First-principles data

- (11-20) Pt2NiSi4 surface [R-3m], 5.7 Å thick film: DFT-PBEsol workfunction 4.9 eV
- Cs2AuBi [Cmcm], neutral Au-on-Cs antisite (AuCs), 32-atom supercell, elemental reference states: SevenNet-0 (machine-learned potential) defect formation energy 0.5 eV